DFT results

With G0W0@r²SCAN, we obtain for In3S4 [Fd-3m] a quasiparticle band narrowing at the Fermi energy (G₀W₀ on top of r²SCAN) of -7 %, an occupied band width W_occ (G0W0 starting from r²SCAN) of 2.04 eV and a quasiparticle residue ZF at the Fermi surface in G₀W₀ starting from r2SCAN of 0.68. With hybrid DFT (HSE06), we obtain for LaSn3NbW3O16 [P1] a computed direct gap Eg^dir of 3.72 eV and a computed band gap in the presence of spin-orbit coupling of 3.57 eV. Calculations on Al4Cu3NdO12 [Im-3] (temperature: 300) with hybrid DFT (HSE06) yield a 4ph share of the total scattering rate of heat-carrying phonons at 300 K (HSE06 phonon BTE) of 2.2 %. With hybrid DFT (HSE06), we obtain for GaInNa2Ge4 [Cc] a computed direct gap Eg^dir of 1.10 eV. Calculations on a (010) slab of Bi4O2F10 [P-1] with r²SCAN+rVV10 yield a valence band maximum below the vacuum level of 6.62 eV. Calculations on a (10-17) slab of GeBr2 [R-3m] with r²SCAN+D4 (remark: perhaps lowered by a distortion) yield a surface energy γ of 0.07 J/m^2. Calculations on MnAc2O4 [P4_2/ncm] (element: O) with harmonic phonons (r²SCAN+U, with PBEsol+U's Born charges) yield a lowest optical phonon frequency at Γ from r2SCAN+U (negative if imaginary) of 56 cm^-1, a r2SCAN+U maximum zone-center phonon frequency without the nonanalytic correction of 634 cm^-1, a minimum phonon frequency over cell-doubling q-points calculated with r2SCAN+U (negative values indicate imaginary modes) of 21 cm^-1, an imaginary soft-mode frequency from r2SCAN with a Hubbard U correction (most negative value, 0 if none) of 0 cm^-1, a highest lattice vibrational frequency from r2SCAN with a Hubbard U correction of 634 cm^-1 and an average phonon frequency (r2SCAN+U) of 237 cm^-1. With DFT (r2SCAN), we obtain for a (113) slab of Cu2KSiS2F3 [P-4] (remark: may be polar) a surface energy γ of 0.32 J/m^2. With DFT (r2SCAN), we obtain for a (221) slab of Zr8N7 [C2/m] an electron work function of 2.45 eV. Calculations on VO [Cmcm] with r²SCAN+U yield a D_calc of 5.55 g/cc and a formation energy ΔEcp relative to the most competing phases of 19 meV per atom. Experiment gives VO (Fm-3m) a density of 5.76 g/cm³ (288 to 298 K). Calculations on MAX-phase GaTa2C with r²SCAN, from the Fermi surface yield a ⟨ħω_p⟩ of 4.98 eV. With r²SCAN, harmonic, we obtain for CaScO(BO3) [Pnma] a r2SCAN-calculated lowest optical vibrational frequency at Γ (minus sign for imaginary modes) of 85 cm^-1, an ω_max(Γ) (r2SCAN, no LO-TO splitting) of 1363 cm^-1, a r2SCAN frequency of the softest primitive-cell-doubling mode (negative when imaginary) of 52 cm^-1, a softest unstable phonon frequency calculated with the r2SCAN functional (negative, or 0 if there is none) of 0 cm^-1, a highest r2SCAN phonon frequency of 1373 cm^-1 and an average phonon frequency (r2SCAN) of 469 cm^-1. Calculations on SF7B [R3m] with r²SCAN+rVV10 yield an enthalpy of formation of -2.38 eV per atom. In experiments on SF7B (phase not stated), the formation enthalpy is -2025 kJ/mol, or -2.332 eV/atom (298 K). With hybrid DFT (HSE06), we obtain for LaNd2BiThO4Te [P4mm] a volume of 21.6 Å3/atom. Calculations on CoMg6O8 [Fm-3m] with r²SCAN+U yield a D_calc of 3.81 g/cc and a formation energy ΔEcp relative to the most competing phases of -1 meV per atom. With r²SCAN+U, we obtain for Pd3Cu2O5 [P4_2/m] (temperature: 300) (remark: without scattering by spins) a largest eigenvalue of κ_lat (r2SCAN+U, phonon BTE, T = 300 K) of 48.62 W/(m K), an average lattice thermal conductivity of the isotopically pure crystal at 300 K (BTE, r2SCAN+U) of 50.66 W/(m K), an a-axis lattice thermal conductivity κ_lat at 300 K (r2SCAN+U, phonon BTE) of 48.62 W/(m K), a κ_lat,b (300 K, BTE, r²SCAN+U) of 48.62 W/(m K) and a phonon thermal conductivity in the c direction at 300 K from the BTE with r2SCAN+U force constants of 46.33 W/(m K).